Simulation summary

| Formula | System | Theory | Remark | Result |
|---|---|---|---|---|
| gaseous WI3⁺ | triplet, cation of: tungsten triiodide | B2GP-PLYP-D3(BJ)//ωB97X-D3(BJ) | the singlet is spin-contaminated, so the true gap may differ much; a ground state's spin is unsure | electronic energy of the singlet relative to the triplet 0.13 eV |
| gaseous CH2 | name: methylene | r2SCAN-D4//ωB97X-D3(BJ) | the singlet is spin-contaminated, so the true gap may differ much | electronic energy of the singlet relative to the triplet 0.37 eV |
| gaseous ZrF(NH2) | name: amidofluorozirconium | B2GP-PLYP-D3(BJ)//ωB97X-D3(BJ) | the singlet is spin-contaminated, so the true gap may differ much; a ground state's spin is unsure | electronic energy of the singlet relative to the triplet 0.07 eV |
| gaseous IrI | name: iridium monoiodide | ωB97M-V//ωB97X-D3(BJ) | the singlet is spin-contaminated, so the true gap is probably about twice this | electronic energy of the singlet relative to the triplet 0.36 eV |
| gaseous SeO | name: selenium monoxide | ωB97M-V//ωB97X-D3(BJ) | the singlet is spin-contaminated, so the true gap is probably about twice this | electronic energy of the singlet relative to the triplet 0.32 eV |
| gaseous TiCl2Br⁻ | triplet, anion of: bromodichlorotitanium | B2GP-PLYP-D3(BJ)//ωB97X-D3(BJ) | the singlet is spin-contaminated, so the true gap is probably about twice this | electronic energy of the singlet relative to the triplet 0.32 eV |
| gaseous Nb(OEt)2⁺ | triplet, cation of: diethoxoniobium | r2SCAN-D4//ωB97X-D3(BJ) | the singlet is spin-contaminated, so the true gap is probably about twice this | electronic energy of the singlet relative to the triplet 0.47 eV |
| gaseous WCl4(OH)⁻ | triplet, anion of: tetrachloro(hydroxo)tungsten | PBE0-D3(BJ)//ωB97X-D3(BJ) | the singlet is spin-contaminated, so the true gap is probably about twice this | electronic energy of the singlet relative to the triplet 0.35 eV |
| gaseous TaHF⁻ | triplet, anion of: fluorohydridotantalum | B2GP-PLYP-D3(BJ)//ωB97X-D3(BJ) | the singlet is spin-contaminated, so the true gap is probably about twice this; spin-contaminated | electronic energy of the singlet relative to the triplet 0.19 eV |
| gaseous Ir(C5Me5) | name: (pentamethylcyclopentadienyl)iridium | ωB97M-V//ωB97X-D3(BJ) | a ground state's spin is unsure | electronic energy of the singlet relative to the triplet 0.21 eV |
| gaseous NiF(acac) | name: (acetylacetonato)fluoronickel | ωB97M-V//ωB97X-D3(BJ) | the singlet is spin-contaminated, so the true gap may differ much | electronic energy of the singlet relative to the triplet 0.42 eV |
| gaseous TiCl(NH2) | name: amidochlorotitanium | B2GP-PLYP-D3(BJ)//ωB97X-D3(BJ) | the singlet is spin-contaminated, so the true gap is probably about twice this | electronic energy of the singlet relative to the triplet 0.43 eV |
| gaseous Sb(OMe) | name: methoxoantimony | r2SCAN-D4//ωB97X-D3(BJ) | the singlet is spin-contaminated, so the true gap is probably about twice this | electronic energy of the singlet relative to the triplet 0.26 eV |
| gaseous PbCl⁻ | triplet, anion of: lead monochloride | r2SCAN-D4//ωB97X-D3(BJ) | the singlet is spin-contaminated, so the true gap is probably about twice this | electronic energy of the singlet relative to the triplet 0.22 eV |
| gaseous TiClBr2⁻ | triplet, anion of: dibromochlorotitanium | r2SCAN-D4//ωB97X-D3(BJ) | the singlet is spin-contaminated, so the true gap is probably about twice this | electronic energy of the singlet relative to the triplet 0.28 eV |
| gaseous Ni(OAc)⁺ | triplet, cation of: (acetato)nickel | ωB97M-V//ωB97X-D3(BJ) | the singlet is spin-contaminated, so the true gap may differ much | electronic energy of the singlet relative to the triplet 0.25 eV |
| gaseous IrI2⁻ | triplet, anion of: iridium diiodide | PBE0-D3(BJ)//ωB97X-D3(BJ) | the singlet is spin-contaminated, so the true gap is probably about twice this | electronic energy of the singlet relative to the triplet 0.38 eV |
| gaseous Ir(O2CH)2⁺ | triplet, cation of: bis(formato)iridium | PBE0-D3(BJ)//ωB97X-D3(BJ) | the singlet is spin-contaminated, so the true gap is probably about twice this | electronic energy of the singlet relative to the triplet 0.25 eV |
| gaseous Si(NHMe)⁻ | triplet, anion of: (methylamido)silicon | ωB97M-V//ωB97X-D3(BJ) | a ground state's spin is unsure; the ion is at best metastable | electronic energy of the singlet relative to the triplet -0.05 eV |
| gaseous V(OiPr)2⁻ | triplet, anion of: diisopropoxovanadium | B2GP-PLYP-D3(BJ)//ωB97X-D3(BJ) | the singlet is spin-contaminated, so the true gap is probably about twice this; spin-contaminated | electronic energy of the singlet relative to the triplet 0.17 eV |
| gaseous MoCpCl2⁻ | triplet, anion of: dichloro(cyclopentadienyl)molybdenum | r2SCAN-D4//ωB97X-D3(BJ) | the singlet is spin-contaminated, so the true gap may differ much | electronic energy of the singlet relative to the triplet 0.37 eV |
| gaseous MoCp(NH2)2⁻ | triplet, anion of: diamido(cyclopentadienyl)molybdenum | B2GP-PLYP-D3(BJ)//ωB97X-D3(BJ) | the singlet is spin-contaminated, so the true gap may differ much; a ground state's spin is unsure | electronic energy of the singlet relative to the triplet 0.01 eV |
| gaseous Ti(NEtMe)⁻ | triplet, anion of: (ethylmethylamido)titanium | PBE0-D3(BJ)//ωB97X-D3(BJ) | the singlet is spin-contaminated, so the true gap is probably about twice this | electronic energy of the singlet relative to the triplet 0.45 eV |
| gaseous Sn(OtBu)⁻ | triplet, anion of: (tert-butoxo)tin | r2SCAN-D4//ωB97X-D3(BJ) | the singlet is spin-contaminated, so the true gap is probably about twice this | electronic energy of the singlet relative to the triplet 0.19 eV |
| gaseous TaH2⁺ | triplet, cation of: tantalum dihydride | B2GP-PLYP-D3(BJ)//ωB97X-D3(BJ) | the singlet is spin-contaminated, so the true gap is probably about twice this | electronic energy of the singlet relative to the triplet 0.21 eV |
| gaseous MoCp(NO) | name: (cyclopentadienyl)(nitrosyl)molybdenum | r2SCAN-D4//ωB97X-D3(BJ) | a ground state's spin is unsure | electronic energy of the singlet relative to the triplet 0.18 eV; electronic energy of the quintet relative to the triplet 0.44 eV |
| gaseous MoCl4(NCMe)2 | name: bis(acetonitrile)tetrachloromolybdenum | r2SCAN-D4//ωB97X-D3(BJ) | the singlet is spin-contaminated, so the true gap is probably about twice this | electronic energy of the singlet relative to the triplet 0.32 eV |
| gaseous TiCp(OMe) | name: (cyclopentadienyl)(methoxo)titanium | PBE0-D3(BJ)//ωB97X-D3(BJ) | the singlet is spin-contaminated, so the true gap is probably about twice this | electronic energy of the singlet relative to the triplet 0.32 eV |
| gaseous Co(CO)4⁺ | triplet, cation of: tetracarbonylcobalt | PBE0-D3(BJ)//ωB97X-D3(BJ) | a ground state's spin is unsure | electronic energy of the singlet relative to the triplet 0.28 eV |
| gaseous MoF4Cl⁻ | triplet, anion of: chlorotetrafluoromolybdenum | B2GP-PLYP-D3(BJ)//ωB97X-D3(BJ) | the singlet is spin-contaminated, so the true gap is probably about twice this | electronic energy of the singlet relative to the triplet 0.42 eV |
| gaseous IrS⁻ | triplet, anion of: iridium monosulfide | PBE0-D3(BJ)//ωB97X-D3(BJ) | the singlet is spin-contaminated, so the true gap is probably about twice this | electronic energy of the singlet relative to the triplet 0.24 eV |
| gaseous Mo(EtCp)⁺ | triplet, rearranged, cation of: (ethylcyclopentadienyl)molybdenum | ωB97M-V//ωB97X-D3(BJ) | the singlet is spin-contaminated, so the true gap is probably about twice this | electronic energy of the singlet relative to the triplet 0.27 eV |